| formula | symmetry | expt. | method | formation energy [eV per atom] |
|---|---|---|---|---|
| Sr2OF2 | P-3m1 | - | DFT (r2SCAN) | -3.68 |
| KRhCd3 | Cmmm | - | DFT (r2SCAN) | -0.03 |
| Ca2BiF | Cmcm | - | r2SCAN+rVV10 | -2.29 |
| Sc2Os3Ir | P63/mmc | - | DFT (r2SCAN) | -0.54 |
| YTaC2 | R-3m | - | DFT (r2SCAN) | -0.63 |
| FeRh3 | P-6m2 | - | DFT (r2SCAN) | -0.01 |
| ScPd5Al2 | I4/mmm | - | DFT (r2SCAN) | -0.94 |
| CrNi4 | I4/m | - | DFT (r2SCAN) | 0.04 |
| Mg2Al2S5 | P-3m1 | - | r2SCAN+rVV10 | -1.45 |
| Sc3TaH8 | I4/mmm | - | DFT (r2SCAN) | -0.63 |
| Ba2Sn2Bi | Cmmm | - | DFT (r2SCAN) | -0.81 |
| Li2MnV3O8 | R3 | - | hybrid DFT (HSE06) | -2.46 |
| bismuth nickelate (BiNiO3) | P21/c | - | DFT (r2SCAN) | -1.14 |
| FeTh2N3 | Immm | - | DFT (r2SCAN) | -1.44 |
| Th2NiZnGe2 | Pmm2 | - | DFT (r2SCAN) | -0.76 |
| Bi2ClF5 | P21/m | - | r2SCAN+rVV10 | -2.40 |
| Cu3VSe2S2 | Cmm2 | - | DFT (r2SCAN) | -0.65 |
| CaNbO3 | Pnma | - | DFT (PBEsol) | -2.90 |
| half-Heusler TiIrSb | F-43m | - | DFT (r2SCAN) | -0.94 |
| NaNb6Se8 | P-3 | - | DFT (r2SCAN) | -1.04 |
| Mn4As3 | C2/m | - | DFT (r2SCAN) | -0.41 |
| (H3O)I | R3m | - | r2SCAN+rVV10 | -0.69 |
| BaCaFe4O7 | Pna21 | - | r2SCAN+U | -2.11 |
| hexagonal Laves phase CaMg2 | - | formation enthalpy -40.2 kJ/mol, or -0.139 eV/atom (Laves phase, 298 K, Sn solution calorimetry) | DFT (r2SCAN) | -0.13 |